When LiH2N (C2/c, No. 15) is calculated with evGW0@r²SCAN, the calculated Eg is 5.47 eV.
When Sc2NbZn (P4/mmm, No. 123) is calculated with BLYP, the calculated Eg is 0.00 eV.
We ran HSEsol on a LaC8(10-10) slab (P6/mmm, No. 191) (8.6 Å thick film) and found that its calculated Eg is 0.00 eV.
When the (311) surface of CaF2 (Fm-3m) (11.5 Å film) is calculated with TASK (remark: doubtful: the result may have an error that comes from the set-up or the analysis), the calculated Eg is 7.55 eV. In experiments on bulk CaF2 (Fm-3m), the band gap is 12.5 eV.
We ran HSE12 on the (10-10) surface of Pb2Sn2SeTe3 (R-3m) (3.8 Å film) and found that its calculated Eg is 0.19 eV.
We ran HSE on ordered Pt5In2.5Ga0.5 (P2/m, No. 10) and found that its calculated Eg is 0.00 eV.
We ran r²SCAN on a CmO2(110) slab (Fm-3m, No. 225) (9.5 Å thick film) (remark: doubtful) and found that its calculated Eg is 0.00 eV.
We ran DFT-LDA on FeCo5Zn2 (I4/mmm, No. 139) and found that its calculated Eg is 0.00 eV.
We ran v2-sregTM on a Pt2In3(0001) slab (P-3m1, No. 164) (16.6 Å thick film) and found that its calculated Eg is 0.00 eV.
We ran GGA-PBEsol on Hf4Zr2GaBi2 (Amm2, No. 38) and found that its calculated Eg is 0.00 eV.
We ran r²SCAN on the (0001) surface of Au3Sb2 (P-3m1) (8.2 Å film) and found that its calculated Eg is 0.00 eV.
When ScW (P4/nmm, No. 129) is calculated with HISS, the calculated Eg is 0.00 eV.
When a (001) film of Nb8Pd (thickness ≈ 14 Å, indexed as {110} in the underlying cubic cell, Zr substituted for the outermost Nb) is calculated with HISS+SOC, the calculated Eg is 0.00 eV.
When a (001) film of AgFeO2 (silver ferrite) (~10 Å thick, indexed on the ordered crystal's axes) is calculated with HSE (remark: doubtful: the run may have ended in a false, metastable or unconverged electronic or spin state), the calculated Eg is 2.18 eV.
We ran HSE on a TaNbNi(110) slab (Fmmm, No. 69) (8.4 Å thick film) and found that its calculated Eg is 0.00 eV.
We ran GGA-PBEsol on a Pt3Ni4(11-20) slab (R-3m, No. 166) (4.0 Å thick film) and found that its calculated Eg is 0.00 eV.